{"compound": "intermetallic VRh8", "system": "thin film exposing the (100) face, about 8 Å thick ({110} on the underlying cubic axes), with Co for the outermost Rh", "method": "PBEsol", "remark": "doubtful", "⟨dNN⟩ [angstrom]": 2.452, "distance between the outermost atomic planes [angstrom]": 6.280, "separation between a replacement atom and the closest atom in the rest of the thin film [angstrom]": 2.407}
{"compound": "vanadium chromium iron silicide (VCrFeSi)", "space_group": "#216", "system": "(110) surface plane, 4.0 Å film", "method": "PBEsol", "remark": "doubtful", "⟨dNN⟩ [angstrom]": 2.330, "distance between the top and bottom atomic planes of the slab [angstrom]": 2.127, "min. internuclear distance [angstrom]": 2.301}
{"compound": "intermetallic HfRh6Al5", "space_group": "#65", "system": "(010) surface plane, 18.9 Å film", "method": "r2SCAN", "⟨dNN⟩ [angstrom]": 2.572, "distance between the top and bottom atomic planes of the slab [angstrom]": 17.23, "min. internuclear distance [angstrom]": 2.525}
{"compound": "Ru3Ga2Al", "space_group": "Cmmm", "system": "(100) surface, 8.4 Å film", "method": "r2SCAN", "⟨dNN⟩ [angstrom]": 2.566, "distance between the top and bottom atomic planes of the slab [angstrom]": 6.482, "min. internuclear distance [angstrom]": 2.551}
{"compound": "yttrium indium selenide (YInSe3)", "space_group": "#11", "system": "(010) surface plane, 14.5 Å film", "method": "r2SCAN", "⟨dNN⟩ [angstrom]": 2.654, "distance between the top and bottom atomic planes of the slab [angstrom]": 13.12, "min. internuclear distance [angstrom]": 2.480}
{"compound": "tantalum tungsten selenide (Ta3WSe8)", "space_group": "#8", "system": "freestanding sheet, 1 layer", "method": "r²SCAN+D3(BJ)", "⟨dNN⟩ [angstrom]": 2.563, "distance between the outermost atomic planes [angstrom]": 3.388, "length of lattice vector a [angstrom]": 3.418, "lattice parameter b [angstrom]": 11.85}
{"compound": "intermetallic AuAg", "space_group": "#51", "system": "(001) surface plane, 5.0 Å film", "method": "r2SCAN", "⟨dNN⟩ [angstrom]": 2.821, "distance between the top and bottom atomic planes of the slab [angstrom]": 2.874, "min. internuclear distance [angstrom]": 2.821}
{"compound": "intermetallic Hf2RhZn", "space_group": "#123", "system": "(110) surface plane, 9.3 Å film", "method": "r2SCAN", "⟨dNN⟩ [angstrom]": 2.743, "distance between the top and bottom atomic planes of the slab [angstrom]": 7.300, "min. internuclear distance [angstrom]": 2.630}
{"compound": "intermetallic ScAu3", "space_group": "#59", "system": "(100) surface plane, 9.6 Å film", "method": "r2SCAN", "⟨dNN⟩ [angstrom]": 2.862, "distance between the top and bottom atomic planes of the slab [angstrom]": 7.412, "min. internuclear distance [angstrom]": 2.823}
{"compound": "intermetallic NiCu5", "space_group": "#38", "system": "(010) surface plane, 5.0 Å film", "method": "r2SCAN", "⟨dNN⟩ [angstrom]": 2.401, "distance between the top and bottom atomic planes of the slab [angstrom]": 3.696, "min. internuclear distance [angstrom]": 2.324}
{"compound": "Ru3Ir2Ni", "space_group": "P3m1", "system": "(11-20) surface, 5.4 Å film", "method": "r2SCAN", "⟨dNN⟩ [angstrom]": 2.489, "distance between the top and bottom atomic planes of the slab [angstrom]": 3.896, "min. internuclear distance [angstrom]": 2.430}
{"compound": "intermetallic TaRh2Ni", "space_group": "#139", "system": "(100) surface plane, 7.7 Å film", "method": "r2SCAN", "⟨dNN⟩ [angstrom]": 2.582, "distance between the top and bottom atomic planes of the slab [angstrom]": 5.856, "min. internuclear distance [angstrom]": 2.538}